Calculated properties

compound & space group & system & functional & remark & result & experiment \\
\hline
rhombohedral In6AlAs7 & R3m, No. 160 & constrained to the In6AlP7 lattice & HSE06 & - & theoretical smallest direct gap 1.202 eV & - \\
Sc2InAlN4 & P3m1 & - & DD-RSH-CAM & - & theoretical smallest direct gap 2.987 eV & - \\
tetragonal CsRbCaBr4 & I4mm, No. 107 & constrained to the CsRbCaCl4 lattice & PBEsol & - & theoretical smallest direct gap 4.456 eV & - \\
tetragonal CdIn2Se4 & I-42m, No. 121 & - & HSE06 & - & theoretical smallest direct gap 1.684 eV & CdIn2Se4 (α, P-42m): smallest direct gap = 1.65 eV (thermoreflectance) \\
trigonal AgAlS2 & P3m1, No. 156 & - & PBE0 & - & theoretical smallest direct gap 3.623 eV & AgAlS2 (chalcopyrite, I-42d): band gap = 3.13 eV \\
ZnSc2HfO6 & R-3 & - & HSE06 & - & theoretical smallest direct gap 6.228 eV & - \\
quartz-type GeO2 & - & +0.8% [1-100] uniaxial strain & HSE12s & - & theoretical smallest direct gap 5.945 eV & unstrained GeO2 (hexagonal, quartz type, P3121): band gap = 6.6 eV \\
tetragonal ZnAl2HfN4 & I-42m, No. 121 & - & BEEF-vdW & - & theoretical smallest direct gap 3.436 eV & - \\
monoclinic K2CaSn2S4 & C2/m, No. 12 & - & MGGAC & - & theoretical smallest direct gap 1.677 eV & - \\
rhombohedral ordered In0.5Al0.5N & R-3m, No. 166 & (11-20) plane strained biaxially by +0.8% & mTASK & - & theoretical smallest direct gap 3.253 eV & In0.5Al0.5N (alloy, wurtzite, P63mc): optical gap = 2.56 eV (film, sputtered on sapphire, degenerate n-type 10^20-10^21 cm-3, Burstein-Moss shifted) \\
Ag2HgSnSTe3 & Cm & at 6 GPa & CAM-B3LYP+SOC & - & theoretical smallest direct gap 2.873 eV & - \\
orthorhombic ordered RaZn2As0.5P1.5 & Amm2, No. 38 & - & HISS & - & theoretical smallest direct gap 1.281 eV & - \\
rhombohedral CaBiO3 & R3, No. 146 & pressure: 10 GPa & HSE06 & - & theoretical smallest direct gap 3.611 eV & - \\
trigonal HfSSe & P3m1, No. 156 & (0001) in-plane biaxial strain of +2%, no out-of-plane cell relaxation & HSE12s & - & theoretical smallest direct gap 2.018 eV & - \\
rhombohedral ordered Hg0.4Zn0.6Se0.8Te0.2 & R3m, No. 160 & pressure: 6 GPa & r2SCANh & - & theoretical smallest direct gap 0.802 eV & - \\
CdSbP & I212121 & - & HSEsol & - & theoretical smallest direct gap 1.397 eV & - \\
trigonal SnSi5 & P3m1, No. 156 & - & LDA & doubtful: the gap is so narrow that the bands may be crossed or inverted & theoretical smallest direct gap 0.559 eV & - \\
monoclinic ordered Hf0.5Zr0.5GeO4 & Cm, No. 8 & pressure: 20 GPa & HSE06 & - & theoretical smallest direct gap 6.150 eV & - \\
orthorhombic ordered Cd0.5Zn0.5S & Pmn21, No. 31 & - & r2SCAN & - & theoretical smallest direct gap 1.926 eV & - \\
rhombohedral ordered Sc0.6Ga0.2Al0.2N & R3m, No. 160 & uniaxial [0001] strain of +3%, laterally clamped & PBEsol & - & theoretical smallest direct gap 2.401 eV & - \\
monoclinic ordered PbZnS0.5Te1.5 & Pm, No. 6 & - & HSE06 & - & theoretical smallest direct gap 1.144 eV & - \\
tetragonal Na2CsNbO4 & I-42m, No. 121 & - & LDA & - & theoretical smallest direct gap 3.757 eV & - \\
Sc6WO12 & R-3 & +5.4% shear strain between [1-100] and [0001] & HSE06 & - & theoretical smallest direct gap 4.853 eV; energy relative to the unstrained cell 10.56 meV/atom; shear stress 5.547 GPa & - \\
hexagonal NaSnN & P63mc, No. 186 & - & HSE06+D3(BJ) & - & theoretical smallest direct gap 2.311 eV & - \\